* orthorhombic C2GaHf4 (130) surface (Cmcm): DFT-r2SCAN (remark: on (130), next to Hf) r²SCAN barrier height ΔE‡ for dissociating adsorbed H2O 0.22 eV, ETS for H2O dissociation in r2SCAN -0.814 eV
* triclinic Ag(C4H6N2S)(NO3) (P-1): r2SCAN+rVV10 depth of the hole polaron level 1.75 eV, EST (hole) 0.802 eV
* trigonal Cu3O2Rb (P-3m1): DFT-r2SCAN net magnetization 0.0 μ_B/atom
* Y3U2Ru4 (C2/m): DFT-r2SCAN E_form -0.3 eV/atom
* Li2PdBr4 (Cmce): r2SCAN+rVV10 E_form -1.2 eV/atom
* Na2Au (I4/mcm), (100) surface: DFT-r2SCAN specific surface energy 0.4 J/m2
* tetragonal Al7CuSr2 (P-4m2): revTPSS crystal density 3.39 g/cm³, total DOS at the Fermi energy 0.26 per eV per atom
* 1T-hafnium disulfide (0001) surface: HSE06, as a correction to r2SCAN+rVV10 HSE06-calculated ionization energy (IE) 6.66 eV, HSE06 electron affinity of the most stable surface 5.07 eV
* Sr7Mn4O13 (P21/c): DFT-r2SCAN shear modulus of elasticity 56 GPa, Young's modulus (Y) 140 GPa
* orthorhombic AsS4Sc5 (Immm): r2SCAN+rVV10 average volume per atom 18 Å3/atom
* orthorhombic CaGe2O5 (Pbam), start: r²SCAN: GW (G0W0 from r2SCAN) theoretical energy gap 5.9 eV
* NdPdP (P63/mmc), interstitial S: DFT-r2SCAN (remark: with the framework broken) binding energy (BE) of one additional S atom 0.18 eV